DFT results

6-coordinate surface site on α-AlF3(01-12), reaction Al(CH3COO)3* → Al vacancy + Al(CH3COO)3(g) at a top Al atom (originally bonded to 6 F), A = 1.92 nm² per surface cell; rev-vdW-DF2//r2SCAN+rVV10 (remark: not checked against measurements; a state may be metastable); desorption energy of the volatile etch product: 5.75 eV
amorphous ZrF4, reaction ZrI4* → Zr vacancy + ZrI4(g) at a top Zr atom (originally bonded to 6 F), 1.39 nm² cell; ωB97M-V//r2SCAN+rVV10 (remark: not checked against measurements; one site of one small amorphous model); desorption energy of the volatile etch product: 1.34 eV
surface-fluorinated monoclinic HfO2(-111) (F coverage: 18.3 atoms/nm²), reaction Hf(acac)4* → Hf vacancy + Hf(acac)4(g) at a top Hf atom (originally bonded to 6 F; already out on the surface, 6.3 Å from its lattice site), for a reconstructed variant of the surface, lateral cell area 1.31 nm²; rev-vdW-DF2//r2SCAN+rVV10 (remark: not checked against measurements; a state may be metastable; crowded by its periodic images; the surface has many rebuilt forms, and lower ones may exist; the surface is metastable, as it has a lower form); desorption energy of the volatile etch product: 2.90 eV
(111) face of β-PbF2, reaction Pb(py)2* + 2 F* → Pb vacancy + PbF2(py)2(g) (py = pyridine) at a top Pb atom (originally bonded to 7 F), A = 1.35 nm² per surface cell; HSE06-D3(BJ)//r2SCAN+rVV10 (remark: not checked against measurements; a state may be metastable; crowded by its periodic images; the vacancy's form may be peculiar to r2SCAN+rVV10); desorption energy of the volatile etch product: 2.87 eV
sixfold-coordinated site on ScF3(100), reaction Sc(Me2amd)2* + F* → Sc vacancy + ScF(Me2amd)2(g) (Me2amd = N,N'-dimethylacetamidinate) at a top Sc atom (originally bonded to 6 F), A = 1.62 nm² per surface cell; rev-vdW-DF2//r2SCAN+rVV10 (remark: not checked against measurements; a state may be metastable; includes a rearrangement of the surface; the vacancy's form may be peculiar to r2SCAN+rVV10); desorption energy of the volatile etch product: 3.90 eV
fluorinated rutile SnO2(110), with 9.3 F per nm², reaction Sn(py)* + 4 F* → Sn vacancy + SnF4(py)(g) (py = pyridine) at a top Sn atom (originally bonded to 5 O and 1 F), 1.29 nm² cell; HSE06-D3(BJ)//r2SCAN+rVV10 (remark: not checked against measurements; a state may be metastable; sensitive to the slab's thickness); desorption energy of the volatile etch product: 3.81 eV
SnF4 (001) surface, reaction Sn(N2H4)* + 4 F* → Sn vacancy + SnF4(N2H4)(g) at a top Sn atom (originally bonded to 6 F), A = 1.65 nm² per surface cell; HSE06-D3(BJ)//r2SCAN+rVV10 (remark: not checked against measurements); desorption energy of the volatile etch product: 4.24 eV
β-ZrF4(100) with one added ZrF4 unit, reaction ZrI4* → ZrI4(g) at the added Zr atom (originally bonded to 6 F), 1.54 nm² cell; ωB97M-V//r2SCAN+rVV10 (remark: not checked against measurements); desorption energy of the volatile etch product: 1.26 eV